First-principles data

Task: estimate the r2SCAN+rVV10 result for the (001) surface of Lu$_{3}$InSe$_{6}$ [C2/m, monoclinic].
Answer: surface energy 0.5 J/m2

Task: estimate the r2SCAN result for the (30$\bar{3}$1) surface of ScRh$_{3}$B$_{2}$ [P6/mmm, hexagonal].
Answer: surface energy 2.0 J/m2